TiV5 (space group C2/m) was studied in DFT-r2SCAN, where its maximum atomic magnetic moment μ$_{max}$ equals 1.57 μB, its saturation magnetization equals 0.00 T and its magnitude of the spin polarisation of the Fermi-level density of states equals 0.00 %.
Within DFT-r2SCAN, KGa$_{3}$ (space group #119) is found to have a ΔE$_{f}$ of -0.23 eV atom⁻¹.
Within HSE06, with r2SCAN's spin-orbit correction, orthorhombic GeS (space group #62) is found to have a calculated absorber band gap in the cell of 1.68 eV. In the lab, it shows a band gap of 1.6 eV.
Within DFT-HSE06, Na$_{2}$UO$_{4}$ (space group #56) is found to have a calculated E$_{g}$^dir of 4.03 eV and a calculated fundamental gap including spin–orbit effects of 3.37 eV.
A (11$\bar{2}$0)-oriented surface of ZnGaAsS (space group #160) was studied in r2SCAN+rVV10, where its surface energy γ equals 0.73 J/m^2.
P$_{3}$N$_{3}$Br$_{3}$F$_{3}$ (space group #36) was studied in r2SCAN+rVV10, where its ΔE$_{f}$ equals -1.16 eV atom⁻¹.
Ba$_{2}$VO$_{4}$ (space group #14) (element: Li) was studied in r2SCANh, where its avg. E$_{bind}$ per interstitial Li atom equals 0.31 eV, its mean lithium intercalation potential equals 0.31 V, its volumetric strain ΔV/V$_{0}$ due to filling with Li equals 1.7 %, its number of Li atoms inserted per formula unit equals 1 and its calculated band gap after filling with lithium equals 2.03 eV.
Within DFT-r2SCAN, ThOTe (space group #129) is found to have a mass density of 8.52 g/cm³, a decomposition energy ΔE$_{d}$ (compound minus competing phases) of -92 meV/atom and an energy of cohesion of 6.57 eV atom⁻¹. Experiment gives it a density of 9.72 g/cm³ (PbFCl type, X-ray density, X-ray diffraction).
CuP$_{4}$Se$_{4}$I (space group #64) (light: 405, lifetime: 1, gap: HSE06, bands: semilocal, electron mobility: 5, hole mobility: 5) was studied in a device simulation on DFT inputs (remark: with an input set by hand), where its electron mobility μ$_{n}$ in the solar cell equals 5.0 cm²/(V s) and its hole mobility in the cell equals 5.0 cm²/(V s).
Within DFT-r2SCAN, NiAs-type PtBi (space group #194) is found to have a magnetization M of 0.00 μB per atom.
GeAs$_{4}$Te$_{7}$ (space group #164) was studied in rev-vdW-DF2, where its atomic volume equals 27.8 Å³ per atom.
half-Heusler ScRhTe was studied in r2SCAN+rVV10, where its modulus of rigidity equals 53 GPa and its Young's modulus of elasticity equals 140 GPa.